Formula, Case, Method, Remark, "log10 k_fwd (k_fwd in s⁻¹, adsorbed reactant) at 250 °C"
a-SiO₂ with a surface OH coverage of 4.1 per nm², "reaction O-[C5H15N2Si]* + Ru(EtCp)2 → O-Ru(EtCp)* + [C5H15N2Si]EtCp (Ru(EtCp)2 = bis(ethylcyclopentadienyl)ruthenium) at a full inhibitor layer of tris(dimethylamino)(methyl)silane (bound by SiMe(NMe2)3 + H* → SiC5H15N2* + C2H7N; 1.4 per nm²), lateral cell area 1.45 nm², under 10 Pa of gas", transition-state theory on rev-vdW-DF2//r²SCAN+rVV10, "not checked against measurements; from a constrained structure, not a true saddle; one patch of a glass that a learned potential made; the slab has a lower form; with estimated vibrations", -35.5
amorphous Si₃N₄ functionalized with fluorine at 4.3 atoms/nm² and NH at 4.3 groups/nm², "reaction Mo(CO)6 → MoC6O6* (in which the surface's Si-N bond parts), lateral cell area 1.16 nm², under 10 Pa of gas", transition-state theory on HSE06-D3(BJ)//r²SCAN+rVV10, r2SCAN+rVV10 missed its lab check on sticking probabilities; its edge-sharing tetrahedra may be unusually reactive; one patch of a glass that a learned potential made; the slab has a lower form; with estimated vibrations, -6.6
bare W(110), "reaction [S]* + Hf(OtBu)4 → OtBu* + [S]Hf(OtBu)3* (Hf(OtBu)4 = tetrakis(tert-butoxo)hafnium) at a full inhibitor layer of butanethiol (bound by BuSH → C4H9* + S* + ½ H2; 2.7 per nm²), less one molecule per cell,, 1.48 nm² cell, gas at 10 Pa", transition-state theory on rev-vdW-DF2//r²SCAN+rVV10, "not checked against measurements; from a constrained structure, not a true saddle; with estimated vibrations", -2.1
amorphous HfO2 with 6.7 OH per nm², "reaction O-H* + HfI4 → O-HfI3* + HI at a full inhibitor layer of butanethiol (bound by BuSH + OH* → C4H9S* + H2O; 3.3 per nm²), 1.19 nm² cell, gas at 10 Pa", transition-state theory on ωB97M-V//r²SCAN+rVV10, not checked against measurements; one patch of a glass that a learned potential made; with estimated vibrations, -1.6
a-Al₂O₃ with a surface OH coverage of 7.2 per nm², "reaction O-H* + Mo(NtBu)2(NMe2)2 → O-Mo(NtBu)2(NMe2)* + HNMe2 (Mo(NtBu)2(NMe2)2 = bis(tert-butylimido)bis(dimethylamido)molybdenum) at a full inhibitor layer of butylphosphonic acid (bound by BuPO3H2 + OH* → PC4H10O3* + H2O; 5.4 per nm²), less one molecule per cell,, lateral cell area 1.11 nm², under 10 Pa of gas", transition-state theory on optB88-vdW//r²SCAN+rVV10, "not checked against measurements; crowded by its periodic images; from a constrained structure, not a true saddle; one patch of a glass that a learned potential made; the reference layer relaxed to a lower form; the slab has a lower form; with estimated vibrations", -76.3
O-terminated TiN(111) with 1 ML O on the sites of the next N layer and H on 1/3 of the O atoms, "reaction O-H* + Ru(EtCp)(NC4H4) → O-Ru(NC4H4)* + EtCpH (Ru(EtCp)(NC4H4) = (ethylcyclopentadienyl)(pyrrolyl)ruthenium), lateral cell area 0.93 nm², under 10 Pa of gas", transition-state theory on optB88-vdW//r²SCAN+rVV10, r2SCAN+rVV10 missed its lab check on sticking probabilities; the path was followed in a higher electronic state; with estimated vibrations, -8.9
clean Ru(0001) surface, "reaction Hf(NMe2)4 → Hf(NMe2)3* + NMe2* (Hf(NMe2)4 = tetrakis(dimethylamido)hafnium) at a full inhibitor layer of benzotriazole (bound by benzotriazole → C6H5N3*; 1.9 per nm²), lateral cell area 1.57 nm², under 10 Pa of gas", transition-state theory on rev-vdW-DF2//r²SCAN+rVV10, not checked against measurements; an unconfirmed saddle; with estimated vibrations, 7.5